{"formula": "Cu₂ZnO₂", "sg": "P4₁2₁2", "case": "ion: Cu, by: vacancy", "xc": "the learned potential PET-MAD (on structures that it relaxed and DFT didn't)", "copper vacancy migration energy Em (machine-learning interatomic potential) [eV]": 0.53, "3D percolation barrier for copper vacancy hopping, computed with a machine-learning force field (MLFF) [eV]": 0.53}